Simulation summary

| Crystal | Space group | System | Method | Result |
|---|---|---|---|---|
| Na$_{3}$Ba$_{3}$Sb$_{2}$Bi | P-62m | - | GGA-PBEsol | hole eff. mass (directional harmonic avg.) 0.202 m0 |
| Bi2Si2O7 | C2/m | -0.5% biaxial strain in the (001) plane | r²SCAN | hole eff. mass (directional harmonic avg.) 0.924 m0; total energy per atom referenced to zero strain 0.364 meV per atom; avg. in-plane stress (+ = tension) -0.807 GPa |